Simulation summary

We ran r2SCAN meta-GGA on Hf3Ir6Si5 in Pmmn and found that its maximum ρλ over the transport axes is 93.3 ×10⁻¹⁶ Ω m².
When orthorhombic Ni5Rh6Ga in Immm is calculated with r2SCAN meta-GGA, the maximum ρλ over the transport axes is 10.8 ×10⁻¹⁶ Ω m² and the transport spin polarization is 56 %.
We ran r2SCAN meta-GGA on rhombohedral Sc4PtAg2In in R-3m and found that its maximum ρλ over the transport axes is 17.5 ×10⁻¹⁶ Ω m².
When tetragonal Sr2Pt4Sn3Bi in P-4m2 is calculated with r2SCAN meta-GGA, the maximum ρλ over the transport axes is 64.3 ×10⁻¹⁶ Ω m².
We ran r2SCAN+rVV10 on kagome metal potassium vanadium antimonide and found that its maximum ρλ over the transport axes is 282 ×10⁻¹⁶ Ω m² and its transport spin polarization is 7 %.
When orthorhombic YPtAl3 in Pnma is calculated with r2SCAN meta-GGA, the maximum ρλ over the transport axes is 45.7 ×10⁻¹⁶ Ω m².
When tetragonal Hf4CoGa in I422 is calculated with r2SCAN meta-GGA, the maximum ρλ over the transport axes is 41.3 ×10⁻¹⁶ Ω m² and the transport spin polarization is 36 %.
We ran r2SCAN+rVV10 on rhombohedral La8Bi3Te4Se in R-3m and found that its maximum ρλ over the transport axes is 29.3 ×10⁻¹⁶ Ω m².
When tetragonal PrPd2As2 in I4/mmm is calculated with r2SCAN meta-GGA, the maximum ρλ over the transport axes is 20.9 ×10⁻¹⁶ Ω m².
We ran r2SCAN meta-GGA on tetragonal ordered Ni3Ga0.5Al0.5 in P4/mmm and found that its maximum ρλ over the transport axes is 13.3 ×10⁻¹⁶ Ω m² and its transport spin polarization is 6 %.
When HfPt9Zn2 in P4/mmm is calculated with r2SCAN meta-GGA, the maximum ρλ over the transport axes is 19.3 ×10⁻¹⁶ Ω m².
When YNiGa2Al4 in P4/mmm is calculated with r2SCAN meta-GGA, the maximum ρλ over the transport axes is 22.8 ×10⁻¹⁶ Ω m².
We ran r2SCAN meta-GGA on rhombohedral Y2Mn2Co15 in R-3m and found that its maximum ρλ over the transport axes is 18.5 ×10⁻¹⁶ Ω m² and its transport spin polarization is 84 %.
We ran r2SCAN meta-GGA on Fe3NiIr2 in Cmmm and found that its maximum ρλ over the transport axes is 20.2 ×10⁻¹⁶ Ω m².
When Y2Ni2Pt5Cu in P4/mbm is calculated with r2SCAN meta-GGA, the maximum ρλ over the transport axes is 22.8 ×10⁻¹⁶ Ω m² and the transport spin polarization is -5 %.
When orthorhombic Zr2Ni2Sn in Cmmm is calculated with r2SCAN meta-GGA, the maximum ρλ over the transport axes is 30.7 ×10⁻¹⁶ Ω m².
We ran r2SCAN meta-GGA on monoclinic Sc4AsSe2S in P2/m and found that its maximum ρλ over the transport axes is 23.0 ×10⁻¹⁶ Ω m².
When monoclinic Nb2Cr4Ga3C3 in C2/c is calculated with r2SCAN meta-GGA, the maximum ρλ over the transport axes is 44.8 ×10⁻¹⁶ Ω m².
When hexagonal LaPdAs in P-6m2 is calculated with r2SCAN meta-GGA, the maximum ρλ over the transport axes is 53.5 ×10⁻¹⁶ Ω m².
When orthorhombic HfZrCuSi4 in Cmcm is calculated with r2SCAN meta-GGA, the maximum ρλ over the transport axes is 57.5 ×10⁻¹⁶ Ω m².
We ran r2SCAN meta-GGA on YAg4Ga2 in Cmmm and found that its maximum ρλ over the transport axes is 13.3 ×10⁻¹⁶ Ω m².
We ran r2SCAN meta-GGA on La2Pd2SiAs in P-6m2 and found that its maximum ρλ over the transport axes is 166 ×10⁻¹⁶ Ω m².
When orthorhombic Ti4VRu3 in Pmmm is calculated with r2SCAN meta-GGA, the maximum ρλ over the transport axes is 24.1 ×10⁻¹⁶ Ω m².
We ran r2SCAN meta-GGA on tetragonal LaAgAuAl2 in I-4m2 and found that its maximum ρλ over the transport axes is 13.6 ×10⁻¹⁶ Ω m².